Calculated properties

Formula  Symmetry  Functional  Result
Co$_{5}$Si  C2/m  DFT-r2SCAN  magnetisation 1.50 T; spin polarisation at Fermi level -58 %
Y$_{3}$NbN$_{4}$  Cmmm  DFT-r2SCAN  mean Bader basin volume (Y) 12.6 Å³; mean Bader basin volume (Nb) 12.1 Å³; mean Bader basin volume (N) 14.1 Å³
C$_{10}$H$_{12}$N$_{2}$O$_{3}$S  P$\bar{1}$  DFT-HSE06  computed band gap 2.81 eV
AgTeSe4  P2/c  r2SCAN+rVV10  states at the Fermi level 0.35 per eV per atom
Rb$_{3}$TiF$_{6}$  P$\bar{1}$  r2SCAN+U  magnetisation 0.062 T
Na$_{2}$AuF$_{8}$  C2/m  DFT-r2SCAN  computed band gap 1.85 eV
CdCl2-type CoCl$_{2}$  -  r2SCAN+U+rVV10 shifted to the HSE06 gap  onset of direct absorption at 1 per μm 4.54 eV; computed onset above band gap 0.31 eV; onset of direct absorption at 10 per μm 5.26 eV; direct absorption at 589 nm 0.00 per μm; efficiency of an ideal solar cell 0.5 μm thick by direct absorption 0.0 %
SmBi  Fm$\bar{3}$m  r2SCAN+rVV10  elastic constant (C11) 149 GPa; elastic constant (C12) 14.7 GPa; elastic constant (C44) 23.0 GPa
TiVC$_{2}$  P6$_{3}$/mmc  DFT-r2SCAN  states at the Fermi level per eV per atom of its element (Ti 3d) 0.20; states at the Fermi level per eV per atom of its element (V 3d) 1.15; states at the Fermi level per eV per atom of its element (C 2p) 0.27
YPdZnSi2  I-4m2  DFT-r2SCAN  mean Bader charge (Y) 1.70 e; mean Bader charge (Pd) -0.93 e; mean Bader charge (Zn) 0.16 e; mean Bader charge (Si) -0.47 e
RaB$_{12}$H$_{12}$  P31c  DFT-r2SCAN  electron mass (in the ab plane) 0.60 m_e; electron mass (along c) 0.57 m_e
Nb2Ni3Pt3  R32  DFT-r2SCAN  field gradient Vzz (Nb) 3.22 ×10²¹ V/m²; field gradient's asymmetry (Nb) 0.02; quadrupole coupling size (Nb) 24.9 MHz; highest NQR line (Nb) 4.15 MHz; field gradient Vzz (Ni) -4.44 ×10²¹ V/m²; field gradient's asymmetry (Ni) 0.70
TiIrCuZn  I-4m2  DFT-r2SCAN  elastic constant (C11) 216 GPa; elastic constant (C12) 171 GPa; elastic constant (C13) 172 GPa; elastic constant (C33) 267 GPa; elastic constant (C44) 88.7 GPa; elastic constant (C66) 108 GPa
CrVMoO7  P-1  r2SCAN+U  electron effective mass 7.50 electron masses
Nb3PN  Cmcm  DFT-r2SCAN  interband ε2 (3 eV) 17; interband ε2 (5 eV) 8.0
Hf4AuAlN2  P-6m2  DFT-r2SCAN  volume 15.8 Å³ per atom
MgPdAuZn  Pmmm  DFT-r2SCAN  plasma frequency 7.84 eV; rms Fermi velocity 10.7 ×10⁵ m/s; resistivity times mean free path 8.84 ×10⁻¹⁶ Ω m²; lowest plasma frequency 7.38 eV; highest plasma frequency 8.12 eV; resistivity times mean free path along best axis 8.02 ×10⁻¹⁶ Ω m²
C$_{11}$H$_{8}$N$_{3}$NiS$_{4}$  P$\bar{1}$  r2SCAN+rVV10  energy above hull 280 meV/atom; cohesive energy 4.93 eV/atom; density 1.74 g/cm³
YbPdGa  Pnma  DFT-r2SCAN  states at Fermi level with spin-orbit coupling 1.65 per eV per atom
Ni$_{5}$MnSe$_{8}$  F$\bar{4}$3m  DFT-r2SCAN  magnetic moment 0.16 μB per atom
C$_{18}$H$_{28}$N$_{2}$O$_{9}$  C2  r2SCAN+rVV10  mean Bader charge (C) 0.20 e; mean Bader charge (H) 0.28 e; mean Bader charge (O) -1.00 e; mean Bader charge (N) -1.16 e
Cs$_{3}$CaGe$_{2}$Br$_{9}$  P$\bar{3}$m1  r2SCAN+rVV10  nearest neighbours (Ge–Br) 2.75 Å; nearest neighbours (Ca–Br) 2.83 Å; nearest neighbours (Cs–Br) 3.93 Å
Sr2Eu(PO4)2  R-3m  DFT-r2SCAN  volume 12.8 Å³ per atom
RaMg$_{2}$S$_{3}$  Immm  DFT-r2SCAN  volume 23.9 Å³ per atom